DFT results

The etch step HF(g) → F (on 1 Si) + H (on 1 N), with the surface's N-Si parted (HF splitting its H-F bond, starting over Si and N) on pristine β-Si3N4(10-10) (1.32 nm² slab model) was studied in transition-state theory on HSE06-D3(BJ)//r2SCAN+rVV10 (remark: not checked against measurements), where its decadic logarithm of the barrier-crossing rate constant in s⁻¹ from the adsorbed state at 25 °C equals 11.7, its decadic logarithm of the barrier-crossing rate constant in s⁻¹ from the adsorbed state at 250 °C equals 12.0 and its decadic logarithm of the barrier-crossing rate constant in s⁻¹ from the adsorbed state at 600 °C equals 12.1.
Within RPBE//rev-vdW-DF2, the reaction CHCHCHCHCH* → CHCHCH* + C2H2* on Ni/Si-terminated NiSi(111) (remark: not checked against measurements) is found to have a reaction energy for separately adsorbed reactants and products of -0.76 eV.
The reaction P(SiH3)3(g) + Cl* → P(SiH3)2* + SiH3Cl(g) (exchange with a surface group; the two bonds swap partners) at a surface Ge atom on Cl-covered Ge(110) (1.36 nm² cell) was studied in ωB97M-V//r2SCAN+rVV10 (remark: not checked against measurements; includes the strain of a crowded layer), where its Ea from the adsorbed state equals 2.39 eV, its ETS relative to separated reactants equals 1.94 eV and its Ea,rev (from adsorbed products) equals 0.35 eV.
gaseous SiBr(OMe)3⁻ (doublet, anion of: bromotrimethoxysilane) was studied in ωB97X-D3(BJ) (remark: the ion is at best metastable), where its minimum spin population on one MeO ligand (Hirshfeld) equals 0.05 and its highest Hirshfeld spin population on any one OMe ligand equals 0.14.
thermal ALD of Mo on Mo(110) from MoO2I2, then HI, then H2 (doses: 10 Pa for 2 s then 100 Pa for 10 s then 100 Pa for 10 s, with 5 s purges) was studied in a mean-field microkinetic model on r2SCAN+rVV10//rev-vdW-DF2 (worse than guessing on published processes) (remark: this model missed its lab check; saturation is unsure, as dense layers rebuild the surface; no growth of Mo, with solid MoO2 favoured; that may be false, as this functional puts deposition too far uphill), where its net Mo deposition per ALD cycle at 100 °C equals 0.00 atoms/nm² and its net Mo deposition per ALD cycle at 400 °C equals 0.00 atoms/nm².
Within B3LYP-D4/C-PCM with 12 explicit outer waters, aqueous C6H5O2⁻ (singlet, protonated at phenolic O; ligand, in any protonation state: catecholate) is found to have an avg. no. of H-bonds donated to outer H₂O of 0.3 and an average number of H-bonds accepted from outer-shell waters of 4.7.
Within B3LYP-D4/C-PCM, the first transition state in the aqueous cleavage of the Ge-N bond of Ge(OH)3-NHGe(OH)3 (a cluster model of the oxidised surface of a nitride of Ge) by F⁻ (3 further explicit waters, etchant at 1 mol/L, associative path; at this point: Ge-F forms) is found to have a distance between the central Ge and the leaving N of 1.850 Å, an absolute value of the imaginary frequency of 100 cm⁻¹, an internuclear distance of the nascent Ge–F bond of 2.484 Å and a forming bond–leaving group bond angle of 84 deg.
Within HSE06-D3(BJ)//r2SCAN+rVV10, the reaction O-H* + Zr(NMe2)4 → O-Zr(NMe2)3* + HNMe2 (first ligand exchange) on hydroxylated monoclinic-phase ZrO2 (001), bridging OH site density 7.5 per nm² (lateral cell area of 1.07 nm²) (remark: not checked against measurements; crowded by its periodic images) is found to have an adsorption energy before reaction, E(adsorbed) − E(separated) of -2.49 eV.
CO2* → CO* + O* on the Al-terminated Al3Ti(110) surface was studied in r2SCAN+rVV10//rev-vdW-DF2 (remark: not checked against measurements), where its reaction energy for separately adsorbed reactants and products equals -1.58 eV.
Aluminum at the zinc position adjacent to nitrogen at the oxygen position (Al_Zn–N_O) in B4 zinc oxide (charge 0, atom: N with 1 Al at 1.81 Å and 3 Zn at 1.94 to 1.95 Å, part of the defect) was studied in HSE06 ΔSCF on r2SCAN geometries (remark: such values missed their lab check), where its N 1s binding energy minus that of nitrogen substituting for oxygen in charge state -1 equals 0.79 eV.
Within scalar-relativistic r2SCAN, an isolated pair of neutral Na and Rh atoms (lowest electronic state found, relative to the separate atoms) (remark: not checked against measurements) is found to have an interaction potential at an internuclear distance of 0.2 Å of 9176.8 eV, an interaction potential at an internuclear distance of 0.25 Å of 5639.5 eV, an interaction potential at an internuclear distance of 0.3 Å of 3677.7 eV, an interaction potential at an internuclear distance of 0.35 Å of 2533.3 eV, an interaction potential at an internuclear distance of 0.4 Å of 1820.2 eV and an interaction potential at an internuclear distance of 0.45 Å of 1327.3 eV.
Within rev-vdW-DF2, CN* on Al-terminated Al3Ta(110) is found to have a sum of net atomic Bader charges over the adsorbate of -1.88 e, a work function change upon adsorption at one adsorbate per 1.4 nm² of 0.10 eV and a highest harmonic wavenumber of the adsorbate of 1469 cm⁻¹.
The reaction O-[C5H13O2Si]* + MoO2Cl2 → O-MoOCl2(O[C5H13O2Si])* at a full inhibitor layer of trimethoxy(propyl)silane (bound by Si(nPr)(OMe)3 + H* → SiC5H13O2* + CH4O; 2.8 per nm²), less one molecule per cell, on a-SiO2 slab with 4.1 surface OH per nm² (A = 1.45 nm², P = 10 Pa) was studied in transition-state theory on rev-vdW-DF2//r2SCAN+rVV10 (remark: not checked against measurements; from a constrained structure, not a true saddle; one patch of a glass that a learned potential made; the product can fall back, so it assumes a further step that takes 1 s; the slab has a lower form; the true top may be higher; with estimated vibrations), where its log10(net TOF / s⁻¹) at 250 °C, without competing reactions equals -13.4, its log10(net TOF / s⁻¹) at 400 °C, without competing reactions equals -13.4 and its log10(net TOF / s⁻¹) at 550 °C, without competing reactions equals -13.5.
the gas-phase dissociative ionization e⁻ + SiH3(SMe) → SiH2(SMe) + H⁺ + 2 e⁻ was studied in r2SCAN-D4//ωB97X-D3(BJ) (remark: not checked against measurements), where its thermodynamic energy threshold E_thr at 0 K equals 17.19 eV.
Within DFT (r2SCAN), an N(Si)2 dangling-bond defect near the interfaces of Si3N4 with the polar faces of Al0.25Ga0.75N (1.8 Å into the amorphous Si3N4 from interface 2, the N face, (000-1), of Al0.25Ga0.75N against Si3N4, total charge 0, reaction: among the atoms of N• + H2, a step that breaks N-H and N-H and forms N-Si, N-H and Si-H) (remark: one path at one site in one model; a more direct path may be much lower; not checked against measurements) is found to have an energy at the top of the minimum-energy path relative to the unreacted neutral dangling bond and isolated H2 of 0.11 eV.
The (3 -1 1) face of nickel monoaluminide (NiAl) in Pm-3m, No. 221 (unreconstructed, vicinal to Al-ended (100), lowest-energy edge termination in PBEsol at midway chemical potentials, whose least coordinated atom is Al with 7 neighbours, with 1 fewer Al atom per period than the crystal and its terraces would have) was studied in LDA on rescaled PBEsol geometries (remark: not checked against measurements), where its surface formation energy (chemical potentials midway between the pure elements' limits) equals 2.31 J m⁻².
Within ωB97X-D3(BJ), gaseous COCl2 (name: carbonyl chloride) is found to have a zero-point vibrational energy of 0.295 eV.
Within HSE06-D3(BJ)//r2SCAN+rVV10, the reaction H(g) + H* → H2(g) (abstraction by a radical) at a surface Si atom on Si(001) surface with a 2×1 surface unit cell and H termination (lateral cell area of 2.36 nm²) (remark: not checked against measurements) is found to have an overall reaction energy, from separated reactants to separated products of -1.08 eV, a reaction energy from separated reactants to adsorbed products, before desorption of -1.13 eV and an energy of desorption of the gaseous product of 0.05 eV.
Within PBE0-D3(BJ)/SMD//B3LYP-D4, the aqueous cleavage of the Si-Si bond of SiH2(OH)-SiH(SiH3)2 (a cluster model of silicon) by water (3 further explicit waters, in pure water, direct path with no adduct) (remark: this method missed its lab check) is found to have an activation free energy at 25 °C (largest rise from the reactants or any earlier minimum) of 79.3 kJ mol⁻¹ and a log₁₀(k_TST/s⁻¹) per bond (pure H₂O, 25 °C) of -1.1.
Hf5Si3 in P6_3/mcm, No. 193 was studied in rev-vdW-DF2, where its ΔHf equals -0.73 eV per atom. As measured, Hf5Si3 (P63/mcm) has a formation enthalpy of -559 kJ/mol (298 K).
Within DFT (r2SCAN), an O vacancy with added F near the interface of amorphous SiO2 on amorphous InGaZnO4 (2.2 Å into the amorphous InGaZnO4 from interface 1) (remark: one site in one model; not checked against measurements) is found to have a detachment energy of fluorine as a free atom, with the charge state staying at +1 of 6.24 eV.
N on O's site in rutile GeO2 in P42/mnm (charge 0, spin 1/2, about C2v symmetry) was studied in DD-PBE0 on HSE06 geometries, where its net unpaired spin on all germanium atoms combined equals -0.02 electrons, its net unpaired spin on all nitrogen atoms combined equals 0.90 electrons and its net unpaired spin on all oxygen atoms combined equals 0.12 electrons.
Within r2SCAN+rVV10, one Cl2 molecule in porous organosilicate glass (SiCOH) with two methyl groups to three Si (modelled as Si27C18O45H54) (at one cell's bottleneck, centred 2.71 Å from the nearest atom of the undisturbed glass, closest contact Cl to H 2.78 Å) (remark: not checked against measurements; the glass is a bond-switching model; for the intact gas, which may also react with the glass; what the saddle joins is unconfirmed; the barrier is only a lower bound for its path) is found to have an activation energy for permeation, from the gas phase to the top of the easiest path through the glass of -0.31 eV, a migration barrier from the lowest-energy site to the highest saddle point on the most favorable path through the glass of 0.18 eV and a zero-point vibrational energy correction to the permeation barrier height of 0.02 eV.
Within HSE06 on r2SCAN+rVV10 geometries, (Gd, Nb):ZrO2, antipolar orthorhombic Pbca, Gd/(all cations) = 6.25%, Nb/(all cations) = 6.25% (zero external stress, random alloy modelled by one Zr28Gd2Nb2O64 SQS) (remark: not checked against measurements; 4f levels left out) is found to have a calculated bandgap energy (counting any defect levels) of 4.70 eV.